First-principles data

Compound  Symmetry  System  Method  Result  observed
D022 Pd$_3$V  -  -  PBEsol  cell parameter a 3.814 Å; cell length c 7.703 Å  a = 3.847, c = 7.753 Å (D022)
SnPtY  F$\bar{4}$3m  -  r2SCAN  cell parameter a 6.618 Å; mass per unit volume 9.226 g cm⁻³; average nearest-neighbor distance 2.866 Å; average distance from Sn to its 4 nearest neighbors 2.866 Å  -
Al$_2$GaInO$_6$  R3  cadmium incorporated on the aluminum sublattice (site 1 of 2), 1 out of 8  PBE  cell parameter a 5.114 Å; cell length c 13.76 Å; avg. dopant–NN distance (6 neighbors) 2.218 Å; relative variation of the volume per atom 2.642 %  -
GeSi2N4  Cc  -  PBEsol  cell parameter a 6.538 Å; length of lattice vector b 9.332 Å; cell length c 5.686 Å  -